Simulation summary

With DFT-PBEsol, we obtain for CaLuS$_{2}$ [P6$_{3}$/mmc] a K$_{0}$ of 81 GPa.
Calculations on MgAg$_{2}$TiS$_{4}$ [I-4] with DFT-PBEsol yield a K$_{0}$ of 65 GPa.